r2SCAN+rVV10 run on Ba6N3HCl2 in #164 finished: effective mass of holes in the a–b plane = 2.1 mₑ, hole effective mass along [001] = 3.3 mₑ
r2SCAN+U run on WLuO4 in #13 finished: mh at 11° to the (100) plane normal = 1.1 mₑ, mh* (11° from c) = 2.1 mₑ, m*h,b = 2.4 mₑ
r2SCAN+rVV10 run on GeH3SBr3 in #7 finished: mh at 16° to [100] = 0.17 mₑ, hole effective mass at 16° from the normal to the ab plane = 0.22 mₑ, m*h,b = 0.29 mₑ
r²SCAN run on AgCsC2 in #131 finished: effective mass of holes in the a–b plane = 1.0 mₑ, hole effective mass along [001] = 8.6 mₑ
r²SCAN run on Al2CaSiO6 in #5 finished: hole effective mass at 13° from the normal to the ab plane = 15 mₑ, mh at 13° to [100] = 18 mₑ, m*h,b = 38 mₑ
r²SCAN run on AcBS3 in #33 finished: hole effective mass along [001] = 2.2 mₑ, m*h,b = 6.1 mₑ, effective hole mass parallel to a = 6.1 mₑ
r2SCAN+U run on PaMnRbO5 in #9 finished: mh* (10° from c) = 4.2 mₑ, m*h,b = 7.6 mₑ, mh at 10° to the (100) plane normal = 7.9 mₑ
r²SCAN run on CsGeF5 in #74 finished: m*h,b = 6.2 mₑ, hole effective mass along [001] = 6.3 mₑ
r2SCAN+rVV10 run on TaNSe in R-3m finished: effective mass of holes in the a–b plane = 0.32 mₑ, hole effective mass along [001] = 6.1 mₑ
r²SCAN run on In6Ba4O13 in #45 finished: hole effective mass along [001] = 0.42 mₑ, effective hole mass parallel to a = 0.50 mₑ
r2SCAN+U run on CrAl7Bi4O18 in #3 finished: hole effective mass at 15° from the normal to the ab plane = 4.5 mₑ, m*h,b = 12 mₑ, mh at 15° to [100] = 14 mₑ
r2SCAN+U run on V8BaO16 in #2 finished: hole effective mass at 19° from the normal to the ab plane = 3.8 mₑ, mh at 12° to [100] = 4.0 mₑ, hole effective mass mh* at 20° from the b* axis = 15 mₑ
r2SCAN+rVV10 run on Bi2Ca2Ba2Se in #139 finished: effective mass of holes in the a–b plane = 0.94 mₑ, hole effective mass along [001] = 0.26 mₑ
r2SCAN+rVV10 run on Cs3Ho2Br9 in R-3c finished: effective mass of holes in the a–b plane = 1.8 mₑ, hole effective mass along [001] = 2.4 mₑ
r2SCAN+U run on MnTlLi2Cl8 in #2 finished: effective mass of holes in a direction inclined at 22° to [101] = 1.9 mₑ, effective mass of holes in a direction inclined at 12° to [1−10] = 3.9 mₑ, effective mass of holes in a direction inclined at 19° to [11−1] = 9.8 mₑ
r2SCAN+rVV10 run on SrCdO2H2Cl2 in #156 finished: effective mass of holes in the a–b plane = 3.0 mₑ, hole effective mass along [001] = 15 mₑ